Computed values

| Crystal | Space group | System | Method | Remark | Result |
|---|---|---|---|---|---|
| Ge | Fd-3m | Zn_Ge at a Lomer edge dislocation, Burgers vector 1/2⟨110⟩, line along ⟨110⟩, glide plane (001), core structure: 5/7 ring, one defect per 16.1 Å of line | DFT-r2SCAN | the crystal between the cell's cores is strongly sheared | nearest-neighbour distance of Zn in the bulk, charge state -2 2.38 Å; q_Löwdin(Zn), bulk, defect charge -2 1.28 e |
| Nb | Im-3m | substitutional Zn (Nb site) at the 1/2⟨111⟩ dislocation of screw character, b = 1/2⟨111⟩, ξ ∥ ⟨111⟩, defect repeated periodically every 8.5 Å along the line | DFT-PBEsol | - | shortest interatomic distance to Zn in the bulk crystal 2.82 Å; Löwdin atomic charge on Zn (bulk) 1.06 e |